Computed values

Task: estimate the DFT-PBEsol result for an α-In2Se3-type monolayer of In2Se3 in its polar form (the polar form is taken with its fourfold metal below and sixfold above, in an applied vertical field D/ε0, positive upward, atoms held fixed, steps are vacuum above minus below, without the applied field's own drop) (remark: not checked against measurements).
Answer: dipole potential step at E_ext = -2 V/nm -2929.7 mV, dipole potential step at E_ext = -1 V/nm -2081.0 mV, dipole potential step at E_ext = -0.4 V/nm -1571.5 mV, dipole potential step at E_ext = 0 V/nm -1231.8 mV, dipole potential step at E_ext = 0.4 V/nm -892.1 mV and dipole potential step at E_ext = 1 V/nm -382.3 mV

Task: estimate the HSE06 on r2SCAN+rVV10 geometries result for an AP-stacked WSe2/MoSe2 vdW heterobilayer (bottom → top, AbA BaB) (sites lettered from the bottom, anions in capitals, strained to a common lattice, in an applied vertical field D/ε0, positive upward, atoms held fixed, steps are vacuum above minus below, without the applied field's own drop) (remark: not checked against measurements).
Answer: dipole potential step at E_ext = -2 V/nm -2231.3 mV, dipole potential step at E_ext = 0 V/nm -27.6 mV and dipole potential step at E_ext = 2 V/nm 2175.7 mV

Q: What does r2SCAN+rVV10 give for a 4-layer stack of MoSe2 in AbA BcB AbA BcB stacking (sites lettered from the bottom, anions in capitals, in an applied vertical field D/ε0, positive upward, atoms held fixed, steps are vacuum above minus below, without the applied field's own drop) (remark: not checked against measurements)?
A: The dipole potential step at E_ext = -2 V/nm is -4518.1 mV, the dipole potential step at E_ext = -1 V/nm is -2282.8 mV, the dipole potential step at E_ext = -0.4 V/nm is -942.2 mV, the dipole potential step at E_ext = 0 V/nm is -48.3 mV, the dipole potential step at E_ext = 0.4 V/nm is 845.5 mV and the dipole potential step at E_ext = 1 V/nm is 2186.1 mV.

Task: estimate the r2SCAN+rVV10 result for an anti-aligned SnS2 bilayer in the AbC AcB registry (bottom-up stacking notation, uppercase anions, clamped-ion calculation in an external out-of-plane field D/ε0 (up is positive), top-minus-bottom vacuum potential difference with the external ramp removed) (remark: not checked against measurements).
Answer: dipole potential step at E_ext = -2 V/nm -1895.8 mV, dipole potential step at E_ext = -1 V/nm -944.1 mV, dipole potential step at E_ext = -0.4 V/nm -373.5 mV, dipole potential step at E_ext = 0 V/nm 7.2 mV, dipole potential step at E_ext = 0.4 V/nm 387.8 mV and dipole potential step at E_ext = 1 V/nm 958.5 mV

Q: What does HSE06 on r2SCAN+rVV10 geometries give for an AP-stacked MoS2/WS2 vdW heterobilayer (bottom → top, AbA BaB) (sites lettered from the bottom, anions in capitals, strained to a common lattice, in an applied vertical field D/ε0, positive upward, atoms held fixed, steps are vacuum above minus below, without the applied field's own drop) (remark: not checked against measurements)?
A: The dipole potential step at E_ext = -2 V/nm is -1994.6 mV, the dipole potential step at E_ext = 0 V/nm is 23.5 mV and the dipole potential step at E_ext = 2 V/nm is 2043.0 mV.

Task: estimate the DFT (LDA) result for a 3-layer stack of BN in Ab Bc Ab stacking (bottom-up stacking notation, uppercase anions, clamped-ion calculation in an external out-of-plane field D/ε0 (up is positive), top-minus-bottom vacuum potential difference with the external ramp removed) (remark: not checked against measurements).
Answer: dipole potential step at E_ext = -2 V/nm -1249.6 mV, dipole potential step at E_ext = -1 V/nm -624.9 mV, dipole potential step at E_ext = -0.4 V/nm -250.0 mV, dipole potential step at E_ext = 0 V/nm 0.0 mV, dipole potential step at E_ext = 0.4 V/nm 250.0 mV and dipole potential step at E_ext = 1 V/nm 624.9 mV

Task: estimate the HSE06 on r2SCAN+rVV10 geometries result for 3-layer H-phase MoTe2 with the stacking sequence AbA-CaC-AbA (bottom-up stacking notation, uppercase anions, clamped-ion calculation in an external out-of-plane field D/ε0 (up is positive), top-minus-bottom vacuum potential difference with the external ramp removed) (remark: not checked against measurements).
Answer: dipole potential step at E_ext = -2 V/nm -3747.0 mV, dipole potential step at E_ext = 0 V/nm 0.0 mV and dipole potential step at E_ext = 2 V/nm 3746.9 mV

Task: estimate the HSE06 on r2SCAN+rVV10 geometries result for a parallel bilayer of WSe2 in AbA BcB stacking (sites lettered from the bottom, anions in capitals, in an applied vertical field D/ε0, positive upward, atoms held fixed, steps are vacuum above minus below, without the applied field's own drop) (remark: not checked against measurements).
Answer: dipole potential step at E_ext = -2 V/nm -2244.0 mV, dipole potential step at E_ext = 0 V/nm -44.7 mV and dipole potential step at E_ext = 2 V/nm 2154.4 mV